Computed values

amorphous InGaZnO4, Zn atom (bonded to 4 O; 2.47 Å from the defect) at interstitial H (charge -1; as H on metal; nearest metals Zn at 1.6 Å, In at 2.0 Å, Zn at 2.5 Å, Zn at 2.5 Å and Ga at 3.0 Å) by HSE06 on r2SCAN geometries (remark: such values missed their lab check; a learned potential made the glass; usually not the lowest form at this charge) → ⁶⁷Zn quadrupolar coupling constant C_Q 18.8 MHz